Simulation summary

Q: What does DFT-r2SCAN give for CeAg2In (space group Fm-3m) (remark: without LO-TO splitting)?
A: The highest optical phonon frequency at Γ is 135 cm^-1.

Task: estimate the DFT-r2SCAN result for MnPtO4 (space group I41md) (remark: without LO-TO splitting).
Answer: highest optical phonon frequency at Γ 806 cm^-1

Q: What does DFT-HSE06 give for CuAlSnS4 (space group I-4) (remark: without LO-TO splitting)?
A: The highest optical phonon frequency at Γ is 446 cm^-1.

Task: estimate the DFT-HSE06 result for GdZn2Al2 (space group I4/mmm) (remark: without LO-TO splitting).
Answer: highest optical phonon frequency at Γ 285 cm^-1

Task: estimate the DFT-HSE06 result for Sc2HfInC (space group P4/mmm) (uniaxial strain ε = +0.5% along [110]) (remark: without LO-TO splitting).
Answer: highest optical phonon frequency at Γ 551 cm^-1

Task: estimate the EAM (force field) result for W2Ni (space group I4/mcm) (remark: without LO-TO splitting).
Answer: highest optical phonon frequency at Γ 341 cm^-1

Q: What does DFT-PBEsol give for Mo6ZnSi (space group Pm-3) (remark: without LO-TO splitting)?
A: The highest optical phonon frequency at Γ is 320 cm^-1.

Task: estimate the DFT-r2SCAN result for TaPt2 (space group I4/mmm) (remark: without LO-TO splitting).
Answer: highest optical phonon frequency at Γ 179 cm^-1

Q: What does DFT-PBEsol give for ScAlO3 (space group R3c) (remark: without LO-TO splitting)?
A: The highest optical phonon frequency at Γ is 700 cm^-1.

Task: estimate the HISS result for Cs4RbCuO2Te (space group P4/mmm) (+3.38% shear deformation between [110] and [001]) (remark: without LO-TO splitting).
Answer: highest optical phonon frequency at Γ 621 cm^-1

Task: estimate the rVV10 result for In2AsPSe8 (space group P1) (remark: without LO-TO splitting).
Answer: highest optical phonon frequency at Γ 386 cm^-1

Task: estimate the DFT-PBEsol result for InAl3P4 (space group Amm2) (3 GPa) (remark: without LO-TO splitting).
Answer: highest optical phonon frequency at Γ 451 cm^-1

Q: What does DFT-r2SCAN give for Zr2CoAs4 (space group P-4m2) (remark: without LO-TO splitting)?
A: The highest optical phonon frequency at Γ is 341 cm^-1.

Q: What does DFT-r2SCAN give for V2MoO8 (space group Cmm2) (-2% biaxial strain in the (001) plane) (remark: without LO-TO splitting)?
A: The highest optical phonon frequency at Γ is 1045 cm^-1.

Q: What does SevenNet-l3i5 (machine-learned potential) give for AgBiF4 (space group I41/amd) (remark: without LO-TO splitting)?
A: The highest optical phonon frequency at Γ is 369 cm^-1.

Q: What does DFT-r2SCAN give for TaTiMn4 (space group F-43m) (remark: doubtful; without LO-TO splitting)?
A: The highest optical phonon frequency at Γ is 391 cm^-1.

Task: estimate the PET-OMAD-S+D3(BJ) (machine-learned potential) result for WMoS4 (space group P-6m2) (-3% [11-20] uniaxial strain, lateral dimensions fixed) (remark: without LO-TO splitting).
Answer: highest optical phonon frequency at Γ 483 cm^-1

Q: What does DFT-PBEsol give for Be2ScWS3O3 (space group P1) (remark: without LO-TO splitting)?
A: The highest optical phonon frequency at Γ is 795 cm^-1.

Task: estimate the MACE-MPA-0 (machine-learned potential) result for Ni2GeSi (space group Pmc21) (remark: without LO-TO splitting).
Answer: highest optical phonon frequency at Γ 342 cm^-1

Q: What does DFT-r2SCAN give for Ba3In2As3P (space group C2) (2 GPa) (remark: without LO-TO splitting)?
A: The highest optical phonon frequency at Γ is 312 cm^-1.

Task: estimate the PET-MAD-S 1.6 (machine-learned potential) result for BaAuSeF (space group P4/nmm) (remark: without LO-TO splitting).
Answer: highest optical phonon frequency at Γ 253 cm^-1

Q: What does r2SCAN+D3(BJ) give for PNO2F6 (space group C2/m) (3 GPa) (remark: without LO-TO splitting)?
A: The highest optical phonon frequency at Γ is 2449 cm^-1.

Q: What does DFT-HSE06 give for W5Mo (space group P4/mmm) (remark: without LO-TO splitting)?
A: The highest optical phonon frequency at Γ is 269 cm^-1.

Q: What does PET-OMat-S (machine-learned potential) give for Mo6Ge2P (space group P-62m) (remark: without LO-TO splitting)?
A: The highest optical phonon frequency at Γ is 440 cm^-1.

Q: What does SevenNet-0 (machine-learned potential) give for LaIrIn3 (space group I4mm) (remark: without LO-TO splitting)?
A: The highest optical phonon frequency at Γ is 169 cm^-1.

Q: What does PET-OMat-S (machine-learned potential) give for VFe (space group Pm-3m) (remark: without LO-TO splitting)?
A: The highest optical phonon frequency at Γ is 203 cm^-1.

Q: What does DFT-HSE06 give for Cd3ZnSe3Te (space group Pm) (-2.4% (010) biaxial strain) (remark: without LO-TO splitting)?
A: The highest optical phonon frequency at Γ is 218 cm^-1.

Q: What does DFT-r2SCAN give for Sr6SeSTe4 (space group C2/m) (remark: without LO-TO splitting)?
A: The highest optical phonon frequency at Γ is 194 cm^-1.

Q: What does CAM-B3LYP give for CaGaAlS4 (space group P4/nbm) (lattice parameters set to SrGaAlS4 values) (remark: without LO-TO splitting)?
A: The highest optical phonon frequency at Γ is 500 cm^-1.

Task: estimate the EAM (force field) result for hcp metallic silver (+1.5% shear deformation between [11-20] and [0001]) (remark: without LO-TO splitting).
Answer: highest optical phonon frequency at Γ 172 cm^-1

Task: estimate the DFT-r2SCAN result for Zr2AlSiGe (space group Imm2) (remark: without LO-TO splitting).
Answer: highest optical phonon frequency at Γ 414 cm^-1

Task: estimate the DFT-PBEsol result for BNbO4 (space group I-4) (remark: without LO-TO splitting).
Answer: highest optical phonon frequency at Γ 1116 cm^-1